{"formula": "Pca2₁ Hf0.5Zr0.5O2 with 12.5% Ga on cation sites, compensated by vacancies on 3.12% of O sites", "case": "single-domain (001) epitaxial film at +2% in-plane biaxial strain, single Hf14Zr14Ga4O62 SQS, 1 ∥ long axis, 3 ∥ polarization defined relative to the fluorite phase", "xc": "r²SCAN+rVV10", "remark": "not checked against measurements; the polar phase is strongly distorted", "d33,eff of a clamped film along the film normal [pm/V]": -6.49}
{"formula": "wurtzite GaN with Sc on 41.7% of the cation sites", "case": "(0001) film at +3% biaxial strain, one quasi-random Ga28Sc20N48 cell, single domain", "xc": "PBEsol", "remark": "the same calculation in r2SCAN+rVV10 missed its lab check", "d33,eff of a clamped film along the film normal [pm/V]": 26.90}
{"formula": "wurtzite Al0.67Sc0.33N with B on 16.7% of the cation sites", "case": "(0001) film at +1% biaxial strain, one quasi-random Al24Sc16B8N48 cell, single domain", "xc": "PBEsol", "remark": "the same calculation in r2SCAN+rVV10 missed its lab check", "d33,eff of a clamped film along the film normal [pm/V]": 18.06}
{"formula": "wurtzite GaN with B on 8.33% of the cation sites", "case": "(0001) film at 0% biaxial strain, one quasi-random Ga44B4N48 cell, single domain", "xc": "r²SCAN+rVV10", "remark": "this method missed its lab check", "d33,eff of a clamped film along the film normal [pm/V]": 1.43}
{"formula": "cation-codoped polar orthorhombic HfO2 containing La (6.25% of cation sites) and Nb (6.25% of cation sites)", "case": "single-domain (001) epitaxial film at 0% in-plane biaxial strain, single Hf28La2Nb2O64 SQS, 1 ∥ long axis, 3 ∥ polarization defined relative to the fluorite phase", "xc": "LDA", "remark": "not checked against measurements", "d33,eff of a clamped film along the film normal [pm/V]": -4.46}
{"formula": "cation-codoped polar orthorhombic HfO2 containing La (6.25% of cation sites) and Ta (6.25% of cation sites)", "case": "single-domain (001) epitaxial film at 0% in-plane biaxial strain, single Hf28La2Ta2O64 SQS, 1 ∥ long axis, 3 ∥ polarization defined relative to the fluorite phase", "xc": "r2SCAN", "remark": "not checked against measurements", "d33,eff of a clamped film along the film normal [pm/V]": -3.85}
{"formula": "Pca2₁ Hf0.25Zr0.75O2 with 12.5% Gd on cation sites, compensated by vacancies on 3.12% of O sites", "case": "unstressed, one Zr21Hf7Gd4O62 special quasi-random structure, single-domain, long axis labelled 1, positive 3 along the polarization relative to the fluorite parent phase", "xc": "HSE06", "remark": "not checked against measurements; the polar phase is strongly distorted; a more distorted form of the stress-free polar phase is lower; linear only in small strains; functionals disagree widely", "thin-film piezoelectric coefficient d33,f along c, substrate-clamped [pm/V]": -1.79}
{"formula": "polar orthorhombic (Pca21) ZrO2 with Sc on 6.25% of the cation sites and compensating vacancies on 1.56% of the O sites", "case": "(111) film at -2% biaxial strain, one quasi-random Zr30Sc2O63 cell, single domain, axis 1 the long one and 3 along the polarization as counted from fluorite", "xc": "PBEsol", "remark": "not checked against measurements", "d33,eff of a clamped film along the film normal [pm/V]": -2.94}
{"formula": "Be-substituted wurtzite ZnO (25% cation-site substitution)", "case": "(0001) film, biaxial strain ε = +1%, one Zn36Be12O48 quasirandom cell, no domain walls", "xc": "r2SCAN", "remark": "the same calculation in r2SCAN+rVV10 missed its lab check", "d33,eff of a clamped film along the film normal [pm/V]": 5.34}
{"formula": "polar orthorhombic (Pca21) Hf0.5Zr0.5O2 with V on 12.5% of the cation sites and N on 6.25% of the anion sites", "case": "unstressed, one Hf14Zr14V4O60N4 special quasi-random structure, single-domain, long axis labelled 1, positive 3 along the polarization relative to the fluorite parent phase", "xc": "PBEsol", "remark": "not checked against measurements", "thin-film piezoelectric coefficient d33,f along c, substrate-clamped [pm/V]": -5.86}
{"formula": "Y-substituted wurtzite GaN (33.3% cation-site substitution)", "case": "(0001) film, biaxial strain ε = +2%, one Ga32Y16N48 quasirandom cell, no domain walls", "xc": "PBEsol", "remark": "the same calculation in r2SCAN+rVV10 missed its lab check", "d33,eff of a clamped film along the film normal [pm/V]": 11.91}
{"formula": "wurtzite AlN with Mg on 8.33% of the cation sites and Zr on 8.33% of the cation sites", "case": "(0001) film at +1% biaxial strain, one quasi-random Al40Mg4Zr4N48 cell, single domain", "xc": "LDA", "remark": "the same calculation in r2SCAN+rVV10 missed its lab check", "d33,eff of a clamped film along the film normal [pm/V]": 9.17}